DFT results

crystal	symmetry	functional	remark	result
AlNi2Pd	P4/mmm	PET-OMat-S (machine-learned potential)	without LO-TO splitting	highest Γ-point phonon frequency 303 cm^-1
KLiBe2Sb2	P-3m1	PBEsol	-	Debye temperature from elastic constants 292.6 K